Simulation summary

r²SCAN run on amorphous phase of In-Ga-Zn-O with 1:4:1 cation stoichiometry, Ga atom (bonded to 4 O; 3.45 Å from the defect) at interstitial H (charge -1; as a hydroxyl; nearest metals Zn at 2.7 Å, In at 2.7 Å, In at 3.1 Å, Zn at 3.2 Å and Ga at 3.3 Å) (remark: such values missed their lab check; a learned potential made the glass; metals trap two of the electrons, and in HSE06 such forms are almost never as stable as charge +1) finished: nuclear quadrupole coupling constant C_Q of ⁷¹Ga = -13.7 MHz, quadrupolar asymmetry = 0.53